With r²SCAN, we obtain for TaPt2Zn2 (No. 65) a formation energy of -0.5 eV per atom.
With r²SCAN, we obtain for CrNiRh2 (No. 123) a states at the Fermi level per eV per atom of its element (Cr 3d) of 1.09, a states at the Fermi level per eV per atom of its element (Ni 3d) of 0.76 and a states at the Fermi level per eV per atom of its element (Rh 4d) of 0.83.
With r2SCAN+U, we obtain for Mg14ZnCoO16 (No. 47) a volume of 9 Å³ per atom.
With r²SCAN, we obtain for PtCu6Au3 (No. 11) a formation energy of -0.1 eV per atom.
With HSE06, we obtain for Rb2ZnO2 (No. 72) a computed least direct gap of 3.58 eV and a computed band gap with spin-orbit coupling of 3.57 eV.
With r2SCAN+rVV10, we obtain for AgIn4SbSe8 (No. 160) an electrons per atom (filled shells, Ag 4d) of 9.8, a band centre from the Fermi level (filled shells, Ag 4d) of -3.60 eV, an electrons per atom (filled shells, In 5s) of 1.0, a band centre from the Fermi level (filled shells, In 5s) of -6.38 eV, an electrons per atom (filled shells, In 5p) of 1.6 and an electrons per atom (filled shells, Sb 5s) of 1.9.
Calculations on Sr2CoO4 (P1) with r2SCAN+U yield an other spins edge below the valence band top of 0.52 eV and an other spins edge above the conduction band bottom of 0.04 eV.
Calculations on CaPt4Si2 (No. 136) with r²SCAN yield a shear modulus of 56.6 GPa, a Young's modulus of 154 GPa, a Poisson ratio of 0.36, a density of 12.7 g/cm³, a hydrostatic bulk modulus of 183 GPa and a universal anisotropy index of 0.25.
Calculations on V13Fe3 (Amm2) with r²SCAN yield a nearest neighbours (V–V) of 2.50 Å and a nearest neighbours (V–Fe) of 2.52 Å.
Calculations on Ce2ONS (No. 156) with HSE06 yield a computed least direct gap of 1.00 eV.
Calculations on Ba3FeSbO7 (No. 107) with r2SCAN+U yield a magnetic moment of 0.0 μB per atom.
Calculations on RbNaTl2Cl8 (No. 82) with r2SCAN+rVV10 yield an energy above hull of 26 meV/atom, a cohesive energy of 2.80 eV/atom, a density of 3.84 g/cm³ and a formation energy with spin-orbit coupling of -1.357 eV/atom.